Simulation summary

isolated neutral Ne–P atom pair, lowest state found, referenced to the free atoms by scalar-relativistic CCSD(T) (remark: not checked against measurements) -> E_int at R = 0.35 Å 997.4 eV, E_int at R = 0.4 Å 719.5 eV, E_int at R = 0.45 Å 540.4 eV, E_int at R = 0.5 Å 421.0 eV, E_int at R = 0.6 Å 261.3 eV, E_int at R = 0.7 Å 150.0 eV
isolated neutral Mg–Ir atom pair, lowest state found, referenced to the free atoms by scalar-relativistic MP2 (remark: not checked against measurements) -> E_int at R = 0.8 Å 272.5 eV
an isolated pair of neutral N and I atoms, lowest electronic state found, relative to the separate atoms by scalar-relativistic r2SCAN (remark: not checked against measurements) -> E_int at R = 0.2 Å 6935.2 eV, E_int at R = 0.25 Å 4286.9 eV, E_int at R = 0.3 Å 2822.4 eV, E_int at R = 0.35 Å 1967.2 eV, E_int at R = 0.4 Å 1425.7 eV, E_int at R = 0.45 Å 1049.8 eV
isolated neutral Ga–Re atom pair, lowest state found, referenced to the free atoms by scalar-relativistic ωB97M-V (remark: not checked against measurements) -> E_int at R = 0.35 Å 8076.2 eV, E_int at R = 0.4 Å 5469.3 eV, E_int at R = 0.45 Å 3838.7 eV, E_int at R = 0.5 Å 2760.3 eV, E_int at R = 0.6 Å 1459.0 eV, E_int at R = 0.7 Å 795.3 eV
isolated neutral Xe–Cs atom pair, lowest state found, referenced to the free atoms by scalar-relativistic ωB97M-V (remark: not checked against measurements) -> E_int at R = 3.75 Å 0.073 eV, E_int at R = 4 Å 0.033 eV
isolated neutral Al–Br atom pair, lowest state found, referenced to the free atoms by scalar-relativistic PBE0 (remark: not checked against measurements) -> E_int at R = 1.8 Å -1.705 eV, E_int at R = 2 Å -3.818 eV
an isolated pair of neutral Al and Sr atoms, lowest electronic state found, relative to the separate atoms by scalar-relativistic Hartree-Fock (remark: not checked against measurements) -> E_int at R = 1.8 Å 8.173 eV, E_int at R = 2 Å 4.611 eV, E_int at R = 2.2 Å 2.504 eV, E_int at R = 2.4 Å 1.263 eV, E_int at R = 2.6 Å 0.542 eV, E_int at R = 2.8 Å 0.190 eV
isolated neutral Ga–Rh atom pair, lowest state found, referenced to the free atoms by scalar-relativistic Hartree-Fock (remark: not checked against measurements) -> E_int at R = 1.3 Å 39.82 eV, E_int at R = 1.4 Å 24.94 eV, E_int at R = 1.5 Å 15.59 eV, E_int at R = 1.6 Å 9.749 eV, E_int at R = 1.8 Å 3.471 eV, E_int at R = 2 Å 1.004 eV
isolated neutral Kr–Tl atom pair, lowest state found, referenced to the free atoms by scalar-relativistic CCSD(T) (remark: not checked against measurements; lacks spin-orbit coupling, which matters here) -> E_int at R = 1.1 Å 170.5 eV, E_int at R = 1.2 Å 113.5 eV, E_int at R = 1.3 Å 77.06 eV, E_int at R = 1.4 Å 53.15 eV, E_int at R = 1.5 Å 37.07 eV, E_int at R = 1.6 Å 26.08 eV
isolated Au⁰–Au⁰ atom pair, lowest state found, referenced to the free atoms by scalar-relativistic CCSD(T) (remark: not checked against measurements) -> E_int at R = 2.4 Å -2.138 eV
isolated neutral Al–Tc atom pair, lowest state found, referenced to the free atoms by scalar-relativistic LDA (remark: not checked against measurements) -> E_int at R = 0.2 Å 10241.5 eV, E_int at R = 0.25 Å 6276.5 eV, E_int at R = 0.3 Å 4094.1 eV, E_int at R = 0.35 Å 2825.0 eV, E_int at R = 0.4 Å 2032.3 eV, E_int at R = 0.45 Å 1474.8 eV
isolated neutral Si–Ar atom pair, lowest state found, referenced to the free atoms by scalar-relativistic MP2 (remark: not checked against measurements) -> E_int at R = 2.8 Å 0.022 eV
isolated neutral Zn–Mo atom pair, lowest state found, referenced to the free atoms by scalar-relativistic LDA (remark: not checked against measurements) -> E_int at R = 1.3 Å 34.79 eV, E_int at R = 1.4 Å 22.75 eV, E_int at R = 1.5 Å 15.04 eV, E_int at R = 1.6 Å 9.828 eV, E_int at R = 1.8 Å 4.021 eV, E_int at R = 2 Å 1.259 eV
isolated neutral Br–Tl atom pair, lowest state found, referenced to the free atoms by scalar-relativistic Hartree-Fock (remark: not checked against measurements; lacks spin-orbit coupling, which matters here) -> E_int at R = 1.8 Å 7.128 eV, E_int at R = 2 Å 1.329 eV, E_int at R = 2.2 Å -1.362 eV
isolated neutral Pd–Te atom pair, lowest state found, referenced to the free atoms by scalar-relativistic PBE0 (remark: not checked against measurements) -> E_int at R = 1.4 Å 43.94 eV, E_int at R = 1.5 Å 26.99 eV, E_int at R = 1.6 Å 16.06 eV, E_int at R = 1.8 Å 4.414 eV, E_int at R = 2 Å -0.315 eV, E_int at R = 2.2 Å -1.990 eV
an isolated pair of neutral Sn and Ir atoms, lowest electronic state found, relative to the separate atoms by scalar-relativistic LDA (remark: not checked against measurements) -> E_int at R = 0.9 Å 471.9 eV, E_int at R = 1 Å 296.9 eV